amorphous InGaZnO4, O atom (bonded to 1 In, 1 Ga and 2 Zn at 1.95 to 2.17 Å), defect-free, melt-quenched sample 7 by HSE06 on r2SCAN geometries (remark: such values missed their lab check; a learned potential made the glass) -> oxygen-17 quadrupolar coupling C_Q 1.81 MHz